First-principles data

LAK predicts that LaYTl2S4 (space group P2/m) (+1.6% biaxial strain in the (001) plane) has a calculated E_g of 2.19 eV. B1WC gives PbSnSSe (space group R3m) (+1.6% uniaxial strain along [1-100]) a calculated E_g of 0.57 eV. r²SCAN gives rhombohedral GaBP2 (space group R3m) (ε_biax = +3% in the (0001) plane) a calculated E_g of 1.04 eV. HSE03 predicts that hexagonal Fe3GaSi2 (space group P6/mmm) has a calculated E_g of 0.00 eV. r2SCAN+D3(BJ)-ATM+SOC predicts that trigonal Re3SnS6Se2 (space group P3m1) has a calculated E_g of 0.00 eV. r²SCAN gives tetragonal HfPdCuGa2 (space group I-4m2) (keeping the HfPdCuSi2 lattice) a calculated E_g of 0.00 eV. B1WC predicts that cubic HgInBr (space group F-43m) has a calculated E_g of 1.46 eV. HSE gives cubic LiCa4B3N6 (space group Im-3m) a calculated E_g of 3.34 eV. HSE predicts that rhombohedral CsC2N2Br (space group R-3m) has a calculated E_g of 6.73 eV. In experiments on Sc (P63/mmc), the band gap is 0 eV (a metal, no gap). DFT-LDA gives α-scandium a calculated E_g of 0.00 eV. r²SCAN gives tetragonal YScCu2 (space group P4/mmm) a calculated E_g of 0.00 eV. WC gives Ti2TaRh (space group P4/mmm) a calculated E_g of 0.00 eV. MVS gives CuHg2GaSe2S2 (space group P1) a calculated E_g of 0.70 eV. HSE predicts that tetragonal CsO4I (space group I41/amd) (remark: doubtful: two programs disagree under PBEsol) has a calculated E_g of 4.73 eV. HSE predicts that rhombohedral KNbO3 (space group R3m) (+0.5% uniaxial strain along [1-100]) (remark: doubtful: the cells may differ in a second way, such as a distortion that only some of them made, so their differences needn't come from the stated change) has a calculated E_g of 3.67 eV. HSE gives orthorhombic Ti3Ir2ZnGa2Al (space group Amm2) a calculated E_g of 0.00 eV.